ScB4N5 in R3m by DFT-PBEsol => volume 7.2 Å³ per atom
Cr4MnO10 in C2/m by PBE+U => computed gap between filled and empty bands at the mesh's k-points, which can be wider than the band gap (0 if under 0.1 eV) 0.00 eV